First-principles data

According to HSE06+D3, ordered Ge$_{0.25}$Si$_{0.75}$C in Pmn2$_1$, orthorhombic has a net magnetization of 0.00 μB per atom.
According to r2SCAN, Hf$_5$InSb$_3$ in P6$_3$/mcm, hexagonal has an average volume per atom of 21.3 Å3/atom.
At the r²SCAN+rVV10 level, LaC$_9$ in P$\bar{6}$2m, hexagonal shows an average volume per atom of 11.2 Å3/atom.
According to r2SCAN, NiPd$_{15}$BeBi$_7$ in P1, triclinic has an average volume per atom of 17.8 Å3/atom.
According to r2SCAN, HfTi$_2$Hg$_4$ in I4mm, tetragonal has a ΔH$_f$ of -0.07 eV per atom.
According to r²SCAN+rVV10, AcIrSe$_3$ in Pnma, orthorhombic has a mass density of 9.34 g/cc, an energy relative to the most stable decomposition products of 26 meV/atom and a cohesive energy of 5.23 eV per atom.
At the r²SCAN+rVV10 level, Rh$_3$IrIn$_4$ in Im$\bar{3}$m, cubic shows a compression modulus of 186 GPa.
According to r2SCAN, MgHf(BO$_3$)$_2$ in R$\bar{3}$, rhombohedral has a compression modulus of 152 GPa.